Within r2SCAN+rVV10, the band of the N-H stretch of weakly hydrogen-bonded NH bonded to Ru and Si (one mode per cell) at the reacting site after the step N-H* + RuCp2 → N-Ru(C5H5)* + CpH on β-Si3N4(0001) with 6.0 NH2 and 6.0 NH per nm² (1.5 nm² cell) (remark: such values missed their lab check in r2SCAN+rVV10; the product may have lower forms; rough for a hydrogen-bonded group) is found to have an anharmonicity-corrected wavenumber (Morse model) of 3367 cm-1.

a Si dangling bond (backed by two O and one Si) with added CH3 near the interface of SiO2 on Si(110) (in the amorphous SiO$_{2}$, 1.4 Å away from interface 1) was studied in r²SCAN (remark: one site in one model; this method missed its lab check), where its length of the C-H bond, charge 0 equals 1.089 Å, its harmonic ν(C-H) at charge state 0 equals 3106 cm-1, its anharmonic carbon-hydrogen stretching wavenumber, charge 0 equals 2990 cm-1, its harmonic ν(C-D) at q = 0 equals 2280 cm-1 and its anharmonic C-deuterium stretching vibrational frequency in the 0 charge state equals 2218 cm-1.

Interstitial chlorine (Cl$_\text{i}$) in rhombohedral AlLaO$_{3}$ [R$\bar{3}$c] (at the chemical-potential limit giving the lowest formation energy, Δμ(Cl) = -1.27 eV (elemental reference)) was studied in r2SCAN with HSE06 band edges (remark: a lower state may be missing; not checked against measurements), where its energy of formation for net charge +3 with the electron chemical potential at the VBM equals 4.49 eV.

Within LAK on r2SCAN geometries, an O atom (bonded to 3 In and 1 Zn; 2.38 Å from the defect) at interstitial H (charge -1; as a hydroxyl; nearest metals Zn at 2.3 Å, In at 2.5 Å, Ga at 2.8 Å, In at 3.0 Å and Zn at 3.2 Å) in amorphous InGaZnO_x (In/Ga/Zn molar ratio 5/1/6) (remark: such values missed their lab check; a learned potential made the glass; it may ionize in a larger cell; metals trap two of the electrons, and in HSE06 such forms are almost never as stable as charge +1; includes a lasting rearrangement of the glass) is found to have a ¹⁷O quadrupolar coupling constant C_Q of 1.90 MHz.